Computed values

| compound | case | functional | remark | result |
|---|---|---|---|---|
| interstitial H near the interface of SiO2 on Si0.75Ge0.25(001) strained to Si | d = 1.9 Å from interface 2 into a-SiO2, bonding: 1 O (q = +1), 1 Si (q = -1) | TASK | one site in one model; a metastable level in HSE06; a lower state of another sort isn't counted; the H stays a proton, with its electrons on the stack's own atoms; its depth differs with its charge; the same calculation in HSE06 missed its lab check | E_t − E_v (0/-1), Si0.75Ge0.25 0.16 eV |
| O vacancy with added H near the interface of HfO2/SiO2 on Si0.75Ge0.25(001) strained to Si | at a depth of 0.1 Å in a-SiO2 from interface 1, its boundary with the upper Si0.75Ge0.25(001) surface | HSE06 hybrid DFT | one site in one model; this method missed its lab check | E_t − E_v (+1/-1), Si0.75Ge0.25 0.61 eV |
| V_Si near the interface of Si0.75Ge0.25 grown pseudomorphically on Si(001) | 4.8 Å from the interface 1 plane, in Si0.75Ge0.25, coordinated to 4 Si | r2SCAN meta-GGA | one site in one model; a nearby site is lower; a lower state of another sort isn't counted; includes a wider rearrangement of the stack; the same calculation in HSE06 missed its lab check | E_t − E_v (0/-1), Si0.75Ge0.25 0.31 eV; E_t − E_v (-1/-2), Si0.75Ge0.25 0.54 eV |